With r2SCAN, we obtain for monoclinic CuGe2In2N5 in Cc a ΔEf of -0.03 eV/atom. Calculations on CuNiCoFeO4 in P21/m with r2SCAN+U yield a ΔEf of -1.23 eV/atom. With r2SCAN, we obtain for trigonal Hf-V-Co compound HfV2Co in P3m1 a ΔEf of -0.10 eV/atom. Calculations on triclinic AgC2Sb in P-1 with r2SCAN+rVV10 yield a ΔEf of 0.04 eV/atom.